DFT results

At the DFT-PBE level, Au (Im-3m) shows a mean carrier speed at the Fermi energy of 14.13 10⁵ m/s.
At the DFT (LDA) level, L12 Cu₃Pt (remark: doubtful) shows a mean carrier speed at the Fermi energy of 6.217 10⁵ m/s.
According to DFT-PBEsol, YSn₃ (Pm-3m) has a mean carrier speed at the Fermi energy of 7.771 10⁵ m/s.
According to DFT-PBE, AuGaTe₂ (R3m) (remark: doubtful) has a mean carrier speed at the Fermi energy of 4.361 10⁵ m/s.
At the DFT-r2SCAN level, MnCoAlSi (F-43m) shows a mean carrier speed at the Fermi energy of 3.538 10⁵ m/s.
At the DFT (LDA) level, Janus PtSSe (P3m1) shows a mean carrier speed at the Fermi energy of 4.345 10⁵ m/s.
At the DFT-PBE level, ZrN (P63/mmc) (remark: doubtful) shows a mean carrier speed at the Fermi energy of 4.795 10⁵ m/s.
At the r2SCAN+rVV10 level, TiTaRu₂ (Fm-3m) shows a mean carrier speed at the Fermi energy of 3.483 10⁵ m/s.
According to PBE+D4, InGaNSb (P3m1) (remark: doubtful) has a mean carrier speed at the Fermi energy of 3.890 10⁵ m/s.
At the DFT-PBEsol level, ordered Hf₀.₅Zr₀.₅N (P-6m2) (remark: doubtful) shows a mean carrier speed at the Fermi energy of 4.832 10⁵ m/s.
According to DFT-PBE, InGaNAs (P3m1) (remark: doubtful) has a mean carrier speed at the Fermi energy of 3.356 10⁵ m/s.
According to DFT-r2SCAN, B2 IrAl (Pm-3m) has a mean carrier speed at the Fermi energy of 4.224 10⁵ m/s.